[WO2(HPO4)(OH)2(H2O)]²⁻(aq), distorted octahedral, singlet, ligand bound by 1 phosphoryl O, protonated at phosphoryl O; ligand, in any protonation state: phosphate
functional: ωB97M-V/SMD//B3LYP-D4 with no outer waters
Wiberg bond order from W to the ligand's phosphoryl O: 0.41
W–O(oxo) WBI: 1.61
smallest W–O(hydroxide) Wiberg bond index (WBI): 0.65
W–OH Wiberg bond order (highest value): 0.71
Wiberg bond index (WBI) of the W–water bond: 0.20